Computed values

compound & symmetry & system & theory & remark & surface formation energy [J/m2] \\
\hline
Ba$_2$LaNbO$_6$ (barium lanthanum niobium oxide) & C2/m, no. 12 & (010) surface, 12.1 Å thin film & WC & doubtful: it includes the strain energy of another functional's geometry & 1.07 \\